HSE06 gives Sc₂RuIr in P4/mmm (remark: doubtful: it includes the strain energy of another functional's geometry) a formation energy per atom of -1.01 eV per atom.
RPA@r2SCAN gives CrP (chromium monophosphide) in Cmcm a formation energy per atom of -0.23 eV per atom. Experimentally, CrP (Pnma) has a formation enthalpy of -106.7 kJ/mol (298 K, relative to red phosphorus).
PET-OMat-S (machine-learned potential) predicts that TiMo3 in Fm-3m has a formation energy per atom of -0.11 eV per atom.
r2SCAN+rVV10 gives Bi₄Sb₂S₃ in P3̄m1 a formation energy per atom of -0.18 eV per atom.
SevenNet-l3i5 (machine-learned potential) gives CdPtH₆ in R3̄ a formation energy per atom of 0.08 eV per atom.
r2SCAN predicts that Ba₃SrPb₂S₈ in C2 has a formation energy per atom of -1.52 eV per atom.
PBEsol gives Ca4BiTe2I in I4/mmm a formation energy per atom of -1.45 eV per atom.
PET-MAD-S 1.6 (machine-learned potential) gives In6PAs2Sb3 in P3m1 a formation energy per atom of -0.27 eV per atom.
HSE06 predicts that Ba2HfSe4 in I4/mmm has a formation energy per atom of -1.96 eV per atom.
optPBE-vdW predicts that Hg3ZnSe2Te2 in R3m has a formation energy per atom of -0.17 eV per atom.
RPA@r2SCAN predicts that Al₂CO (aluminum monoxycarbide) in I4̄2d has a formation energy per atom of -1.50 eV per atom.
PET-MAD-S 1.6+D3(BJ) (machine-learned potential) predicts that CsRbBr2 in P4/mmm has a formation energy per atom of -2.18 eV per atom.